| crystal | space group | case | theory | result |
|---|---|---|---|---|
| CuCr5Se8 | F-43m | +2.4% biaxial strain in the (001) plane | LAK | N(E) within ~0.4 eV of EF 0.253 states/eV per atom; spin polarisation in the vicinity of the Fermi level 80.26 %; maximum local spin moment 3.540 Bohr magnetons |
| triclinic Rb4SiO4 | P-1 | -2% [100] uniaxial strain | MACE-MPA-0 (machine-learned potential) | elastic strain energy 1.251 meV per atom; uniaxial stress σ (positive in tension) -0.977 GPa |